compound  space group  functional  largest longitudinal piezoelectric stress constant [C m⁻²]  largest longitudinal piezoelectric charge coefficient [pC/N]  max. shear d coefficient [pC/N]  absolute value of the hydrostatic piezoelectric charge coefficient [pC/N]  maximum g$_{33}$ over all directions [mV m/N]  max. thickness-mode k² [%]
Nb12MoO33  P1  DFT-r2SCAN  0.09  0.7  1.5  0.1  1.9  0.0
TiP2Se6  R3  r²SCAN+rVV10 and r²SCAN  0.08  2.7  5.5  0.5  22.6  0.1
Al$_2$O$_7$Sb$_2$Sr  R32  DFT-r2SCAN  0.18  2.7  5.6  0.0  33.8  0.3
MgZn3O4  Pmn21  DFT-r2SCAN  1.34  13.1  17.4  0.7  130  10.5